When MoCo3GeSi3 (R3, #146) (at 6 GPa) is calculated with LDA, the computed band gap is 0.00 eV. When Sb3GaAs4 (P3m1, #156) (at 3 GPa) is calculated with PBE, the density of states within about 0.2 eV of the Fermi level is 0.327 states/eV per atom. We ran r2SCAN on Rb4Cd3MnF12 (R-3m, #166) and found that its net magnetic moment is 0.25 μB per atom. We ran LDA on SrO2 (I4/mmm, #139) (on the lattice of BaO2) and found that its mean electronic relative permittivity is 3.278, its long-wavelength refractive index (mean over directions) is 1.810 and its birefringence (extraordinary less ordinary index) is 0.086.